| formula | space group | case | theory | remark | highest potential energy of any trajectory frame, referenced to the ideal crystal [eV] |
|---|---|---|---|---|---|
| AlN | P63mc | recoiling Al atom, wurtzite structure, bonded to 4 N, 192-atom cell at 0 K, kicked about 3° off [10-10], 59° from pointing at a bonded neighbour, on a line that passes 0.5 Å from the N atom 3.6 Å ahead, one trajectory after a recoil of 97.2 eV | RPBE on r2SCAN geometries | not checked against measurements | 65.78 |
| disilicon dinitride oxide | - | O recoil, sinoite structure, axes c < b < a, bonded to 2 Si, 200-atom cell at 0 K, kicked along [-0.39 1 -0.21], 48° from pointing at a bonded neighbour, on a line that passes 0.6 Å from the N atom 2.6 Å ahead, one trajectory after a recoil of 22.6 eV | r2SCAN | not checked against measurements | 18.28 |
| boron nitride | - | B recoil, hexagonal BN structure, bonded to 3 N, 192-atom cell at 0 K, at r2SCAN+rVV10's lattice, kicked along [1 -0.49 -0.51 -0.02], 31° from pointing at a bonded neighbour, on a line that passes 0.1 Å from the B atom 2.5 Å ahead, one trajectory after a recoil of 67.5 eV | r2SCAN | not checked against measurements | 49.46 |
| antimony telluride | - | Sb recoil, tetradymite structure, bonded to 6 Te, 140-atom cell at 0 K, at r2SCAN+rVV10's lattice, kicked along [-1 0.13 0.87 0.07], 18° from pointing at a bonded neighbour, on a line that passes 0.9 Å from the Te atom 2.8 Å ahead, one trajectory after a recoil of 32.6 eV | r2SCAN | not checked against measurements | 18.96 |
| gallium antimonide | F$\bar{4}$3m | Sb recoil, bonded to 4 Ga, 144-atom cell at 0 K, kicked along [-0.08 -1 -0.75], 33° from pointing at a bonded neighbour, on a line that passes 0.7 Å from the Sb atom 4.3 Å ahead, one trajectory after a recoil of 17.2 eV | HSE06 on r2SCAN geometries | not checked against measurements | 14.25 |
| tungsten diselenide | - | Se recoil, 2H polytype, bonded to 3 W, 150-atom cell at 0 K, at r2SCAN+rVV10's lattice, kicked along [0.8 -1 0.2 -0.14], 60° from pointing at a bonded neighbour, on a line that passes 1.5 Å from the Se atom 3.0 Å ahead, one trajectory after a recoil of 15.7 eV | RPBE on r2SCAN geometries | not checked against measurements; may be off, as a trajectory didn't conserve energy well | 11.73 |
| aluminum arsenide | F$\bar{4}$3m | As recoil, bonded to 4 Al, 144-atom cell at 0 K, kicked about 3° off [-1-1-1], 3° from pointing at a bonded neighbour, on a line that passes 0.1 Å from the Al atom 2.5 Å ahead, one trajectory after a recoil of 11.9 eV | r2SCAN | not checked against measurements | 9.08 |
| indium phosphide | F$\bar{4}$3m | In recoil, bonded to 4 P, 144-atom cell at 0 K, kicked along [-1 -0.72 0.65], 11° from pointing at a bonded neighbour, on a line that passes 0.5 Å from the P atom 2.5 Å ahead, one trajectory after a recoil of 17.2 eV | PBEsol on r2SCAN geometries | not checked against measurements | 12.19 |
| InGaAs$_{2}$ | - | Ga recoil, CuAu-ordered zinc blende structure, bonded to 4 As, 144-atom cell at 0 K, kicked along [0.33 -1 -0.5], 25° from pointing at a bonded neighbour, on a line that passes 1.0 Å from the As atom 2.3 Å ahead, one trajectory after a recoil of 11.9 eV | PBEsol on r2SCAN geometries | not checked against measurements | 8.48 |